* Ga9GeLa4 in Amm2, orthorhombic: PBEsol ΔHf -0.69 eV per atom
* CdCsNdTe3 in Cmcm, orthorhombic: r2SCAN ΔHf -1.34 eV per atom
* Ba2CdTeO6 in Fm-3m: PBE ΔHf -1.90 eV per atom
* Ba3Br2F3I in P4/nmm, tetragonal: r2SCAN ΔHf -3.36 eV per atom
* AcNO4Th2 in R3m, rhombohedral: r2SCAN ΔHf -3.47 eV per atom
* Gd2In in P63/mmc, hexagonal: r2SCAN ΔHf -0.48 eV per atom
* O2PbPd2 in C2/c, monoclinic, treated as non-magnetic: r2SCAN ΔHf -0.65 eV per atom
* Cs6In2Pb3Sn4 in P1, triclinic: r2SCAN ΔHf -0.34 eV per atom
* W2OsB2 in Cmmm, no spin: r2SCAN ΔHf -0.17 eV per atom
* Be2Eu2Si4Y in Cmmm, orthorhombic: r2SCAN ΔHf -0.57 eV per atom
* MnNi2O6Rh in R3, rhombohedral: r2SCAN ΔHf -1.36 eV per atom
* βII-CoLi2O4Si: r2SCAN ΔHf -2.35 eV per atom
* HgO6PbSrW in R3, rhombohedral: r2SCAN ΔHf -1.97 eV per atom
* Al5CuGd3 in P-62m, hexagonal: r2SCAN ΔHf -0.48 eV per atom
* GdHgSb2 in C2221, orthorhombic: r2SCAN ΔHf -0.62 eV per atom
* NaCu2VSe4 in Ama2: r2SCAN+rVV10 ΔHf -0.69 eV per atom